Computed values

Q: What does r2SCAN+rVV10 shifted to the HSE06 gap give for monoclinic C13H14CdCl2N2 in P2/c, #13?
A: The RI at 589 nm (along b) is 1.81, the n(589 nm) at 30° from c is 1.89 and the refractive index for 589 nm light polarised at an angle of 49° to the a-axis is 1.94.

Q: What does r2SCAN give for tetragonal Ta4CoZn in P4/mcc, #124 (remark: metallic, and in good metals electrons carry most of the heat)?
A: The bulk-to-shear modulus ratio is 2.09, the longitudinal sound velocity is 4.82 km s⁻¹, the shear-wave speed cs is 2.61 km s⁻¹, the vm is 2.91 km s⁻¹, the θD is 344 K and the glass limit of κ_lat is 0.88 W m⁻¹ K⁻¹.

Task: estimate the r2SCAN+U result for CsLiUBr6 in P-31c.
Answer: effective mass of conduction electrons within the a–b plane 18 mₑ

Task: estimate the r2SCAN shifted to the HSE06 gap result for trigonal BaCuTeO6 in P312, #149.
Answer: theoretical absorption onset relative to the band gap 0.12 eV, E_onset (direct absorption, α = 10/μm) 1.77 eV, absorption coefficient at 589 nm from direct transitions 0.030 per μm and ideal PCE at 0.5 μm absorber thickness (direct transitions only) 22.0 %

Task: estimate the r2SCAN result for Mg2RhGe2 in C2/m.
Answer: N_4d(EF) of Rh in states/(eV·Rh atom) 0.33, N_4s(EF) of Ge in states/(eV·Ge atom) 0.027 and N_4p(EF) of Ge in states/(eV·Ge atom) 0.35

Task: estimate the r2SCAN+rVV10 result for monoclinic IrTeI in P21/m, #11.
Answer: CB effective mass mn* within the layers 0.36 mₑ, electron effective mass mn* (density of states) 0.74 mₑ, effective density of states in the conduction band at 300 K 1.6e+19 cm⁻³, E_CB2 − E_CB1 0.68 eV, hole mass 0.83 mₑ and hole mass mh along the layers 0.66 mₑ

Q: What does r2SCAN give for SrMgPd2Ge2 in P-3m1?
A: The real dielectric function ε1(633 nm) is -7.5 and the imaginary relative permittivity (2nk) at 633 nm is 13.

Task: estimate the r2SCAN result for tetragonal BaNiZn2Ga in P4/mmm, #123.
Answer: zz component of the Ba electric-field-gradient tensor in its principal axis system 0.45 ×10²¹ V/m², electric field gradient asymmetry η at the barium nucleus 0.00, size of the Ba NMR quadrupolar coupling CQ 2.59 MHz, highest Ba NQR frequency 1.30 MHz, zz component of the Ni electric-field-gradient tensor in its principal axis system 1.51 ×10²¹ V/m² and electric field gradient asymmetry η at the nickel nucleus 0.00

Task: estimate the r2SCAN+rVV10 result for monoclinic Rb2Pm2PaS6 in C2/m, #12.
Answer: magnetic moment at the protactinium sites with 4f moments omitted 0.89 μ_B

Task: estimate the r2SCAN result for monoclinic RbAu(IO3)4 in C2, #5.
Answer: zz component of the Rb electric-field-gradient tensor in its principal axis system -2.78 ×10²¹ V/m², electric field gradient asymmetry η at the rubidium nucleus 0.65, size of the Rb NMR quadrupolar coupling CQ 8.98 MHz and highest Rb NQR frequency 4.79 MHz

Q: What does r2SCAN give for tetragonal Sc3Au2Al in P4/mmm, #123?
A: The imaginary part of the interband dielectric function at 3 eV is 9.1 and the imaginary part of the interband dielectric function at 5 eV is 7.2.

Task: estimate the r2SCAN result for TiFe2Pd8 in C2/m.
Answer: N_3d(EF) of Ti in states/(eV·Ti atom) 0.83, N_3d(EF) of Fe in states/(eV·Fe atom) 0.73 and N_4d(EF) of Pd in states/(eV·Pd atom) 0.26

Q: What does r2SCAN give for CsCl-type NiSi?
A: The average QTAIM atomic volume of Ni is 10.8 Å3 and the average QTAIM atomic volume of Si is 11.2 Å3.

Q: What does r2SCAN give for tetragonal Mo2CrB2 in P4/mbm, #127?
A: The N_4d(EF) of Mo in states/(eV·Mo atom) is 0.52, the N_3d(EF) of Cr in states/(eV·Cr atom) is 1.00 and the N_2p(EF) of B in states/(eV·B atom) is 0.055.

Q: What does r2SCAN give for orthorhombic La2Rh8As in Amm2, #38?
A: The C_abs/V of a small sphere in water (400–700 nm) is 15 μm²/μm³ and the C_abs/V of a small sphere in water (700–1350 nm) is 3.7 μm²/μm³.

Task: estimate the r2SCAN result for Sr2Au5Zn5 in Pmmm.
Answer: volume per atom 19.7 Å³/atom